Simulation summary

We ran MACE-MPA-0 (machine-learned potential) on IrWO5 (Amm2, orthorhombic) (+0.8% biaxial strain in the (001) plane) and found that its energy relative to the unstrained cell is 2.419 meV/atom and its mean in-plane stress, positive in tension is 3.471 GPa.

When MoV3O8 (Cm) is calculated with DFT (r2SCAN), the energy of formation is -2.4 eV/atom.

We ran DFT-PBEsol on Ni3Sn2Sb2 (C2/m, monoclinic) (+2% biaxial strain in the (001) plane) and found that its density of states within about 0.2 eV of the Fermi level is 0.468 states/eV per atom.

We ran DFT-PBEsol on an isolated sheet of CoNiO4 (-2% uniaxial strain along a shortest lattice vector) and found that its lattice constant a is 2.732 Å, its lattice constant b is 4.855 Å, its mean distance to the nearest neighbour is 1.845 Å, its height between the outermost atoms is 1.882 Å, its shortest distance from Ni to its first shell of neighbours is 1.850 Å and its longest distance from Ni to its first shell of neighbours is 1.865 Å.

When MgAu4Sn (F-43m, cubic) is calculated with MACE-MPA-0 (machine-learned potential), the lowest optical phonon at the zone centre (negative if imaginary) is -48.18 cm⁻¹.

When ordered Cd0.6Hg0.4Te (R3m, rhombohedral) (at 0.5 GPa) is calculated with DFT (r2SCAN), the volume is 35 Å³/atom.

We ran DFT (r2SCAN) on an isolated sheet of HfZrBi2Br2 (+1% biaxial strain in its plane) and found that its density of states within about 0.2 eV of the Fermi level is 0.474 states/eV per atom.

We ran DFT-PBE on TaSi3C4 (P3m1, trigonal) and found that its volume is 11 Å³/atom.

We ran DFT-PBEsol on KAgI2 (P-3m1, trigonal) and found that its mean electron mass is 0.24 m_e.

When FePtCo (P3m1, trigonal) is calculated with DFT-PBE, the volume is 13 Å³/atom.

We ran RPBE on an isolated sheet of CuO and found that its work function is 4.8 eV.

When B4C3 (R-3m) is calculated with DFT-PBE, the density is 2.964 g/cm³, the mean distance to the nearest neighbour is 1.616 Å, the lattice constant a is 2.710 Å, the lattice constant c is 20.94 Å and the mean distance from the B site to its first shell of neighbours is 1.659 Å.